Simulation summary

a-InGaZnO4 with OH coverage of 6.9 nm⁻², Sn atom (bonded to 4 N, and to O of the surface) of intact adsorbed Sn(NMe2)4, θ = 0.86 nm⁻² by r²SCAN ΔSCF on r²SCAN+rVV10 geometries (remark: not checked against measurements; one small patch, and a learned potential made the glass; the surface is metastable, as it has a lower form; at best metastable, as a reacted form is lower) -> core-level Sn 3d5/2 binding-energy shift (relative to Sn bonded to 4 N in gaseous Sn(NMe2)4) 0.36 eV, initial-state part of the Sn 3d5/2 shift (relative to Sn bonded to 4 N in gaseous Sn(NMe2)4) 1.33 eV, final-state (screening) part of the Sn 3d5/2 shift (relative to Sn bonded to 4 N in gaseous Sn(NMe2)4) -0.97 eV
HBr/Mo(321) by rev-vdW-DF2 (remark: this method missed its lab check) -> ΔE_ads (negative for stable adsorption) -0.60 eV
pristine Ru(0001), (1-ethyl-1,4-cyclohexadiene)(ethylbenzene)ruthenium adsorbed on a full inhibitor layer of butylphosphonic acid (bound by BuPO3H2 → PC4H10O3* + ½ H2; 5.7 per nm²), surface cell area 1.57 nm², p = 10 Pa by transition-state theory on rev-vdW-DF2//r²SCAN+rVV10 (remark: not checked against measurements; crowded by its periodic images; the reference layer relaxed to a lower form; with estimated vibrations) -> log₁₀ of the equilibrium fractional surface coverage of the undissociated molecule at 250 °C, reactions excluded -9.4
(0001) surface of α-quartz (SiO2) with 9.7 geminal silanol groups per nm², surface O atom (bonded to H and Si, and to Hf of the adsorbate; donating an H bond to O; 0.1 Å above the adsorbate-free surface's top heavy atom; one of 2 alike) beside intact adsorbed HfCl4, θ = 0.70 nm⁻² by r²SCAN+rVV10 -> oxygen–hydrogen bond length 0.99 Å, oxygen–silicon bond length 1.68 Å, d(O–Hf_ads) 2.29 Å, H-to-acceptor separation in the H bond donated to oxygen 1.94 Å
free-standing (001) slab of tetragonal (P42/nmc) HfO2 with 6 cation layers, 1 O replaced with 1 NH per face per 25 Å² surface unit cell, indices based on a 3.6 × 3.6 × 5.2 Å unit cell by r²SCAN+rVV10 (remark: not checked against measurements; it may have no barrier to the lower form; only metastable) -> tensile (+) or compressive (−) surface stress along the cell's 5.04 Å axis 1.52 N/m, surface stress component perpendicular to the 5.04 Å axis (positive in tension) 1.52 N/m, shear surface stress abs(f12) (axis 1 along the 5.04 Å lattice vector) 5.65 N/m
(2×1) phase of Br-covered Si(001), reaction H(g) + Br* → HBr(g) (abstraction by a radical) at a surface Si atom, slab model with a 2.36 nm² lateral cell by r²SCAN+rVV10 (remark: this method missed its lab check on barriers) -> forward reaction barrier from the adsorbed state 0.08 eV, transition state energy with respect to the isolated reactants -0.01 eV, Ea,rev (from adsorbed products) 0.62 eV, Ea,overall incl. desorption (largest energy increase from any state to a later one) 0.27 eV
β-Si3N4, tantalum interstitial, lowest formation energy configuration for each q by HSE06 (remark: not checked against measurements) -> defect relaxation volume in charge state +1 at EF = E_VBM 3.7 Å³, trace of the relaxation volume tensor for q = +1, EF at the CBM 5.9 Å³